Relaxed structures from a DFT study of interstitial O near the interface of SiO2 on the polar faces of 4H-SiC

They can include metastable forms and reference structures, such as a clean host or a free molecule. Learned potentials proposed many of the starting structures, and made any amorphous part.

A periodic cell (C182H16O127Si240, charge -2), relaxed in HSE06:
565
Lattice="10.6704 11.089 0 -11.524 11.089 0 -0.8096 0.6209 25.9901" pbc="T T T"
C 4.081 4.631 0.519
C 3.658 15.697 0.506
C 3.204 7.621 0.626
C 0.998 5.3 0.745
C -4.924 6.851 0.72
C 6.207 6.864 0.683
C -7.904 7.614 0.656
C -2.808 9.026 0.713
C 7.565 12.131 0.748
C -6.573 12.719 0.668
C 4.528 12.718 0.699
C 0.571 16.373 0.744
C 1.911 2.376 0.786
C -1.056 3.054 0.816
C -1.889 6.066 0.824
C 0.208 8.283 0.82
C -5.774 9.81 0.8
C 5.356 9.816 0.771
C -8.759 10.553 0.787
C 2.348 10.556 0.779
C -0.65 11.193 0.783
C 10.449 11.203 0.807
C -3.541 12.123 0.753
C 1.481 13.46 0.787
C -1.488 14.126 0.811
C -4.467 14.971 0.789
C 6.629 14.97 0.802
C -2.308 17.144 0.824
C -0.22 19.379 0.837
C 8.326 9.032 0.854
Si 2.782 5.853 1.18
Si 7.12 10.274 1.249
Si -7.877 13.988 1.249
Si 2.348 16.926 1.178
Si -6.204 8.077 1.348
Si 4.933 8.084 1.311
Si 1.928 8.81 1.347
Si -4.047 10.319 1.288
Si 3.222 13.973 1.259
Si -5.751 16.233 1.284
Si 5.329 16.203 1.304
Si -3.614 18.464 1.331
Si 0.63 3.575 1.404
Si -2.335 4.312 1.405
Si -3.226 7.314 1.359
Si -1.096 9.491 1.387
Si -7.049 11.038 1.377
Si 4.08 11.024 1.375
Si -10.053 11.742 1.403
Si 1.058 11.74 1.397
Si 6.204 13.247 1.375
Si -4.908 13.262 1.361
Si 0.2 14.66 1.406
Si -2.764 15.411 1.403
Si -0.631 17.673 1.444
Si 1.481 19.901 1.364
Si -1.56 20.575 1.405
Si -0.202 6.579 1.454
Si -1.871 12.445 1.516
Si 9.229 12.442 1.516
C 2.772 5.841 3.135
C 2.343 16.922 3.136
C -3.206 7.315 3.244
C -6.201 8.067 3.232
C 4.905 8.069 3.209
C 1.927 8.798 3.239
C -4.048 10.306 3.206
C 7.044 10.325 3.217
C -4.913 13.235 3.248
C -7.885 13.985 3.177
C 3.209 13.982 3.182
C -5.776 16.197 3.196
C 5.315 16.195 3.207
C 0.639 3.607 3.282
C -2.344 4.355 3.279
C -0.203 6.567 3.306
C -1.082 9.514 3.269
C -7.044 11.032 3.257
C 4.057 11.027 3.255
C 1.059 11.749 3.275
C -10.032 11.755 3.286
C -1.905 12.467 3.349
C 6.186 13.238 3.26
C 0.208 14.689 3.283
C -2.772 15.435 3.278
C -0.627 17.654 3.304
C -3.628 18.382 3.255
C 1.5 19.89 3.255
C -1.481 20.614 3.308
C 9.194 12.476 3.354
Si 2.361 4.125 3.829
Si 4.474 6.343 3.817
Si -4.491 8.566 3.843
Si 6.627 8.572 3.823
Si -6.197 14.479 3.844
Si 1.929 15.209 3.832
Si 4.035 17.424 3.83
Si 0.227 1.889 3.932
Si -0.635 4.838 3.901
Si -3.645 5.588 3.86
Si 1.518 7.068 3.856
Si -1.5 7.797 3.894
Si -7.476 9.303 3.875
Si 3.634 9.298 3.862
Si 0.638 10.017 3.883
Si -2.356 10.743 3.906
Si 8.741 10.74 3.905
Si -5.339 11.515 3.869
Si 5.769 11.509 3.875
Si -8.323 12.266 3.867
Si 2.778 12.257 3.861
Si -0.2 12.977 3.93
Si -3.21 13.718 3.896
Si 7.89 13.715 3.901
Si 4.9 14.469 3.852
Si -1.065 15.931 3.898
Si -4.068 16.683 3.861
Si 1.085 18.157 3.857
Si -1.93 18.894 3.891
Si 0.21 21.112 3.904
C 2.356 4.124 5.742
C 4.466 6.341 5.728
C -4.497 8.562 5.743
C 6.601 8.563 5.737
C -6.201 14.467 5.748
C 1.926 15.212 5.743
C 4.036 17.43 5.735
C 0.214 1.895 5.809
C -0.644 4.846 5.78
C -3.646 5.593 5.753
C 1.505 7.069 5.753
C -1.503 7.802 5.777
C -7.477 9.302 5.771
C 3.619 9.299 5.761
C -10.455 10.03 5.799
C 0.632 10.024 5.779
C -2.364 10.748 5.787
C 8.735 10.754 5.793
C -5.344 11.503 5.762
C 5.749 11.508 5.77
C -8.326 12.261 5.772
C 2.767 12.258 5.765
C -0.217 12.981 5.804
C -3.218 13.715 5.778
C 7.88 13.72 5.783
C 4.895 14.469 5.753
C -1.073 15.934 5.778
C -4.074 16.674 5.758
C 1.079 18.16 5.756
C -1.928 18.892 5.781
Si 0.652 3.625 6.386
Si -2.36 4.357 6.376
Si 2.777 5.841 6.382
Si -0.205 6.574 6.372
Si -3.224 7.324 6.365
Si -6.204 8.064 6.375
Si 4.9 8.064 6.365
Si -9.178 8.796 6.397
Si 1.921 8.794 6.387
Si -1.077 9.526 6.4
Si -4.074 10.274 6.399
Si 7.025 10.275 6.393
Si -7.051 11.024 6.396
Si 4.048 11.023 6.39
Si -10.029 11.755 6.413
Si 1.065 11.753 6.402
Si -1.937 12.48 6.386
Si 9.162 12.479 6.389
Si -4.931 13.224 6.379
Si 6.167 13.224 6.381
Si -7.9 13.98 6.391
Si 3.195 13.978 6.387
Si 0.221 14.715 6.381
Si -2.79 15.446 6.374
Si -5.785 16.197 6.36
Si 5.311 16.198 6.363
Si 2.344 16.931 6.385
Si -0.635 17.666 6.371
Si -3.651 18.413 6.356
Si -1.502 20.618 6.399
C -5.367 5.114 8.247
C -0.207 6.581 8.249
C -3.232 7.332 8.241
C -5.798 16.199 8.246
C -0.634 17.67 8.248
C -3.66 18.42 8.236
C 0.65 3.628 8.265
C -2.362 4.359 8.255
C 2.764 5.84 8.283
C -6.207 8.064 8.271
C 4.89 8.063 8.263
C -9.184 8.796 8.288
C 1.911 8.796 8.279
C -1.083 9.533 8.284
C -4.081 10.279 8.291
C 7.017 10.28 8.288
C -7.06 11.021 8.294
C 4.037 11.02 8.288
C -10.039 11.761 8.303
C 1.056 11.757 8.292
C -1.945 12.478 8.258
C 9.155 12.481 8.263
C -4.942 13.214 8.263
C 6.158 13.217 8.264
C -7.907 13.974 8.293
C 3.191 13.973 8.286
C 0.222 14.716 8.259
C -2.79 15.444 8.253
C 2.337 16.93 8.283
C -1.507 20.624 8.287
Si -1.931 6.116 8.826
Si -1.481 14.194 8.845
Si -4.532 14.946 8.834
Si 6.568 14.947 8.836
Si -2.359 17.204 8.819
Si -1.053 3.105 8.851
Si 1.056 5.346 8.914
Si -4.931 6.833 8.891
Si -7.905 7.566 8.92
Si 3.193 7.564 8.913
Si 0.202 8.3 8.899
Si -2.799 9.046 8.902
Si -5.789 9.784 8.926
Si 5.312 9.782 8.916
Si -8.763 10.522 8.922
Si 2.336 10.521 8.912
Si -11.758 11.266 8.91
Si -0.662 11.265 8.904
Si -3.649 12.007 8.915
Si 7.451 12.007 8.914
Si -6.641 12.74 8.946
Si 4.459 12.74 8.937
Si -9.61 13.49 8.932
Si 1.487 13.489 8.92
Si -7.488 15.695 8.922
Si 3.61 15.697 8.916
Si 0.629 16.435 8.907
Si -5.357 17.919 8.883
Si -0.225 19.389 8.901
Si -3.224 20.133 8.897
C -1.047 3.095 10.71
C -1.939 6.124 10.674
C -1.475 14.182 10.704
C -4.547 14.935 10.684
C 6.552 14.94 10.685
C -2.365 17.208 10.666
C 1.047 5.343 10.824
C -4.937 6.836 10.789
C -7.908 7.569 10.824
C 3.189 7.566 10.817
C 0.19 8.295 10.788
C -2.808 9.047 10.796
C -5.796 9.787 10.831
C 5.304 9.783 10.819
C -8.775 10.524 10.81
C 2.324 10.524 10.798
C -11.769 11.275 10.8
C -0.673 11.274 10.793
C -3.652 12.013 10.823
C 7.448 12.014 10.822
C -9.62 13.498 10.838
C 1.479 13.499 10.823
C -7.492 15.694 10.83
C 3.608 15.699 10.821
C 0.622 16.432 10.814
C -5.364 17.917 10.78
C -0.235 19.383 10.79
C -3.232 20.133 10.789
C -6.651 12.738 10.877
C 4.45 12.74 10.865
Si -2.368 4.356 11.089
Si -2.797 15.443 11.084
Si -5.331 5.097 11.386
Si -0.263 6.563 11.398
Si -3.221 7.302 11.388
Si -9.207 8.8 11.423
Si 1.893 8.799 11.411
Si -1.09 9.543 11.388
Si -4.085 10.283 11.438
Si 7.016 10.28 11.425
Si -10.058 11.764 11.416
Si 1.041 11.765 11.396
Si -1.943 12.516 11.444
Si 6.175 13.256 11.447
Si 0.172 14.712 11.446
Si -5.759 16.181 11.386
Si 2.332 16.933 11.448
Si -0.69 17.649 11.389
Si -3.647 18.387 11.377
Si -1.516 20.631 11.387
Si -1.515 1.427 11.452
Si 0.598 3.621 11.462
Si 2.759 5.843 11.455
Si -6.206 8.067 11.471
Si 4.896 8.059 11.456
Si -7.087 10.999 11.494
Si 4.018 10.998 11.472
Si -4.925 13.254 11.452
Si -7.931 13.987 11.514
Si 3.17 13.992 11.495
C -2.368 4.342 12.811
C -2.796 15.426 12.806
C 1.039 11.769 13.249
C -5.291 5.09 13.262
C -0.298 6.536 13.301
C -3.209 7.274 13.284
C 1.868 8.798 13.282
C -1.094 9.559 13.255
C -4.092 10.285 13.324
C 7.009 10.28 13.306
C -10.063 11.764 13.271
C -5.717 16.168 13.265
C 2.345 16.949 13.348
C -0.725 17.619 13.285
C -3.636 18.355 13.267
C 1.434 19.885 13.296
C -1.523 20.645 13.251
C -1.527 1.455 13.423
C 0.55 3.623 13.413
C 2.774 5.86 13.359
C -6.199 8.066 13.415
C 4.906 8.054 13.395
C -7.1 10.981 13.42
C 4.01 10.983 13.392
C -1.953 12.544 13.413
C -4.915 13.267 13.382
C 6.183 13.273 13.378
C 0.126 14.717 13.393
C -7.959 14.005 13.484
C 3.145 14.014 13.456
Si -0.915 4.794 13.843
Si -3.471 5.439 13.786
Si -1.516 7.82 13.85
Si -1.342 15.882 13.832
Si -3.896 16.525 13.782
Si -1.943 18.902 13.829
Si -2.752 2.884 13.869
Si -6.559 6.307 13.913
Si 4.546 6.298 13.92
Si 1.411 7.076 13.891
Si 6.651 8.528 13.939
Si -10.502 10.043 13.887
Si 0.605 10.048 13.863
Si -2.381 10.781 13.915
Si 8.715 10.775 13.912
Si 5.737 11.518 13.948
Si 2.723 12.238 13.949
Si -3.18 13.971 13.866
Si 0.978 18.159 13.886
Si 0.21 1.866 14.002
Si 2.229 4.2 14.047
Si -4.451 8.532 13.958
Si 3.546 9.219 14.022
Si -5.375 11.52 13.969
Si -8.392 12.227 14
Si -0.217 12.967 13.967
Si -6.188 14.503 13.963
Si 4.909 14.514 13.955
Si 1.804 15.29 14.031
Si -7.573 9.218 14.069
C -2.391 4.413 15.126
C -2.812 15.496 15.123
H 1.251 7.158 15.338
H 0.812 18.22 15.331
O -6.333 6.186 15.539
O 4.786 6.161 15.547
O -1.58 7.964 15.48
O -10.479 10.196 15.527
O 0.642 10.217 15.504
O -2.378 10.53 15.544
O 8.713 10.513 15.536
O -2.007 19.03 15.455
O -4.126 8.578 15.586
O 6.968 8.564 15.564
O 3.311 8.947 15.635
O -5.492 11.536 15.582
O 5.649 11.506 15.56
O -8.628 12.081 15.626
O 2.497 12.113 15.575
O -0.027 12.757 15.625
O -6.018 14.721 15.59
O 5.065 14.751 15.58
O 1.533 15.585 15.64
O 0.399 1.64 15.657
O 1.952 4.506 15.655
O -7.847 8.961 15.685
Si -2.635 9.027 16.122
Si -3.06 20.092 16.101
H -2.41 4.457 16.21
Si 1.065 11.64 16.185
H -2.829 15.539 16.207
Si -10.056 11.592 16.274
Si -6.364 15.999 16.52
Si 4.72 16.032 16.508
H -0.707 1.826 17.035
Si 2.372 5.152 17.09
O 2.444 6.765 17.077
Si 3.051 8.271 17.102
Si -5.367 11.851 17.148
Si 5.782 11.899 17.108
H -1.166 12.843 17.067
Si 1.923 16.249 17.077
O 1.947 17.857 17.076
Si -8.154 8.292 17.167
O 7.032 12.909 17.244
O -4.117 12.851 17.322
O -7.681 15.653 17.384
O 3.407 15.691 17.383
O -4.873 5.323 17.639
O 4.453 12.708 17.58
O -2.4 9.008 17.692
O -6.688 12.596 17.722
O -5.294 16.351 17.665
O -2.823 20.04 17.657
O -6.688 8.228 17.84
O 4.494 8.257 17.808
O 1.146 11.507 17.782
O -1.084 1.672 17.909
O -5.13 10.423 17.876
O 5.984 10.495 17.901
O -10.009 11.428 17.868
O -1.549 12.604 17.919
O 2.007 9.108 18.013
O -9.182 9.076 18.129
O 1.474 4.632 18.326
Si 8.164 13.347 18.317
O 1.024 15.692 18.297
O -2.414 3.888 18.419
Si -2.952 13.221 18.374
O -2.842 14.837 18.492
O -2.696 17.52 18.577
O -2.202 6.56 18.685
Si -5.62 9.095 18.665
Si 5.542 9.129 18.668
Si -2.782 8.05 18.933
Si 1.395 10.327 18.885
Si -3.159 19.054 18.89
O -4.393 8.104 19.02
O 6.751 8.134 19.034
Si 4.083 13.376 19.011
Si -9.86 10.266 19.08
Si -7.047 13.311 19.135
Si -5.259 5.093 19.237
O -8.606 13.707 19.245
O 2.512 13.705 19.181
Si -5.684 16.117 19.263
Si -2.433 5.14 19.442
O -6.121 14.578 19.436
O 4.974 14.643 19.396
Si -2.868 16.157 19.436
Si 1.836 3.734 19.645
O -0.002 10.007 19.618
Si 1.415 14.8 19.607
H -6.291 6.009 19.714
O 7.689 12.725 19.717
H -6.713 17.041 19.73
O -3.371 12.516 19.767
O -0.525 21.11 19.878
O -6.287 9.568 20.038
O 4.804 9.578 20.027
O 4.526 12.245 20.044
O -3.905 5.264 20.106
O 2.429 10.706 20.077
O 0.064 14.091 20.148
O -4.328 16.281 20.127
O 0.473 3.061 20.183
O -8.673 10.634 20.188
O -2.374 19.515 20.16
O -2.143 8.654 20.274
O -6.654 12.245 20.265
O -1.325 4.937 20.59
Si 3.97 10.842 20.57
O -1.745 15.966 20.576
Si -7.142 10.768 20.687
Si -1.047 9.706 20.814
O 1.994 15.717 20.836
O 2.419 4.663 20.869
O 9.161 11.15 21.215
Si 8.161 12.397 21.223
Si -0.97 14.711 21.248
Si -1.827 20.672 21.17
Si -0.563 3.676 21.277
O -1.844 11.014 21.334
Si -2.873 12.269 21.277
O -1.649 2.598 21.732
O -2.03 13.59 21.703
O 1.079 6.729 21.751
O 0.692 17.778 21.785
O -0.256 9.015 22.046
O 4.277 10.97 22.133
O 6.765 12.291 22.076
Si 1.654 5.268 22.171
O -6.633 10.725 22.234
O -4.198 12.033 22.194
Si 1.241 16.304 22.158
O -0.641 20.093 22.175
O -3.169 20.203 22.299
O -0.025 15.298 22.442
O 0.379 4.28 22.47
Si 0.221 7.658 22.761
Si -0.194 18.702 22.789
Si 5.569 11.573 22.928
Si -5.491 11.53 23.064
O -1.087 6.808 23.238
O -1.476 17.791 23.226
O 2.533 5.5 23.509
O 2.153 16.451 23.489
Si 7.59 9.446 23.639
O 6.254 10.355 23.66
O -6.271 12.667 23.879
O 1.19 7.956 24.025
O -2.234 4.477 24.146
O 4.883 12.464 24.081
O -2.666 15.517 24.131
O 0.774 18.921 24.086
O -7.436 14.78 24.241
O -4.75 19.168 24.165
O -6.007 5.987 24.319
O -7.138 8.19 24.301
O -4.402 8.232 24.314
O 3.993 8.203 24.271
O -4.918 10.631 24.268
O -1.744 13.102 24.332
O 3.837 14.734 24.258
O -6.453 17.074 24.328
O -1.296 2.047 24.355
O -8.732 10.089 24.364
O 2.422 10.13 24.357
O -2.365 10.367 24.364
O 8.666 10.432 24.435
O -11.102 11.248 24.391
O 0.033 11.246 24.361
O -8.877 12.641 24.393
O 2.24 12.686 24.407
Si -1.469 5.885 24.503
Si -1.887 16.923 24.504
Si 3.303 16.197 24.605
Si -7.842 16.266 24.617
Si -5.766 7.503 24.844
Si 5.4 7.521 24.792
Si -8.641 8.541 24.797
Si 2.498 8.572 24.765
Si -3.77 9.669 24.845
Si -7.441 13.288 24.775
Si 3.712 13.25 24.824
Si -9.603 11.304 24.933
Si 1.537 11.328 24.928
Si -1.437 11.617 24.91
Si 9.611 11.623 24.935
Si -2.263 3.124 25.079
Si -2.699 14.19 25.077
O -0.061 5.679 25.321
O -0.484 16.688 25.332
O -2.503 6.777 25.385
O -4.042 13.204 25.369
O 7.06 13.247 25.367
O -2.905 17.813 25.387
H 1.012 2.998 25.683
H -4.817 4.478 25.698
H -0.625 8.852 25.717
H -6.617 10.441 25.697
H 4.538 10.452 25.666
H 0.592 14.095 25.683
H -5.242 15.582 25.684
H -1.077 19.97 25.734
